We ran r²SCAN ΔSCF on r²SCAN+rVV10 geometries on a C atom (bonded to H and 2 O) of intact adsorbed HCOOH on Ir(111) surface with a 1/4 ML (2×2) oxygen overlayer in fcc hollow sites (adsorbed at an areal density of 0.98/nm²) and found that its C 1s XPS peak position on a Fermi-referenced binding-energy scale calibrated with one measured line is 287.56 eV.
We ran scalar-relativistic LDA on the isolated neutral S–Rh diatomic system (lowest state found, referenced to the free atoms) (remark: not checked against measurements) and found that its pair potential V(r) at r = 1.2 Å is 32.60 eV, its pair potential V(r) at r = 1.3 Å is 17.85 eV, its pair potential V(r) at r = 1.4 Å is 8.448 eV, its pair potential V(r) at r = 1.5 Å is 2.546 eV, its pair potential V(r) at r = 1.6 Å is -1.094 eV and its pair potential V(r) at r = 1.8 Å is -4.693 eV.
We ran transition-state theory on HSE06-D3(BJ)//r²SCAN+rVV10 on the reaction GeH4(g) → GeH3* + H* (dissociative adsorption; GeH3 goes to the P atom and H to the Ge atom) at the two atoms of one dimer (bare Ge and bare P) on clean Ge(001)-(2×1) surface (2.56 nm² simulation cell) (remark: r2SCAN+rVV10 missed its lab check on barriers) and found that its base-10 logarithm of the rate constant (s⁻¹) at 300 °C, with the adsorbed state as the initial state is 7.8, its base-10 logarithm of the rate constant (s⁻¹) at 400 °C, with the adsorbed state as the initial state is 8.4 and its base-10 logarithm of the rate constant (s⁻¹) at 500 °C, with the adsorbed state as the initial state is 8.9.
When a Zn atom (bonded to 4 O at 1.93 to 2.04 Å) in amorphous In-Zn oxide (In:Zn = 5:1) (defect-free, quenched sample 1) is calculated with r2SCAN (remark: such values missed their lab check; a learned potential made the glass; the sign means little, as η is near 1), the ⁶⁷Zn NQCC (C_Q) is 23.4 MHz and the η$_{Q}$ is 0.94.